Ir7 Sn1 (Fm-3m) by r2SCAN → longitudinal wave speed c<sub>L</sub> in a polycrystal 5.335 km/s, isotropic aggregate V<sub>S</sub> 3.038 km/s, Debye temperature Θ<sub>D</sub> from the average sound velocity 408.9 K
In4CuO7 (C2/m) by PBEsol+DMFT → largest persistent d-electron local moment in the paramagnet 0.255 μ_B, max. d-shell μ<sub>inst</sub> 0.835 μ_B, m*/m<sub>band</sub> 1.946
carbon diselenide (CSe<sub>2</sub>) (R-3c), pressurized to 1 GPa by DD-r²SCANH → theoretical smallest direct gap 3.848 eV, median optical excitation energy 5.395 eV
bismuth(III) sulfide (Bi<sub>2</sub>S<sub>3</sub>) (R-3m) by PBEsol → formation enthalpy 0.17 eV/atom [observed: Bi2S3 (bismuthinite, Pnma): formation enthalpy = -143.1 kJ/mol]
LuCu2GeP (I4mm) by r2SCAN → formation enthalpy -0.52 eV/atom
La4PtCu2Pd (Pmm2) by HSE06 → theoretical E<sub>g</sub> 0.00 eV
Nb7Ni6 (R-3m), -2% uniaxial strain along [1-100] by PBEsol → mean atomic volume 13.9 Å3/atom
Ag2 Cd1 S2 Se2 Si1 (C2), +1.6% (001) biaxial strain by HSE06 → theoretical smallest direct gap 1.880 eV, median optical excitation energy 6.494 eV
Mn1 Se3 V1 (P2<sub>1</sub>/m), +0.75% (001) biaxial strain by PBEsol+DMFT → theoretical E<sub>g</sub> 0.00 eV
Pd4In (Imma) by PET-OMat-S (machine-learned potential) → softest optical mode frequency at q = 0 (negative if unstable) -47.47 cm-1
Ta2Pd2GeSi (Pmc21) by HSEsol → theoretical E<sub>g</sub> 0.00 eV
Al4 Fe1 Ir2 (I4/mmm) by PBEsol → mean atomic volume 14.3 Å3/atom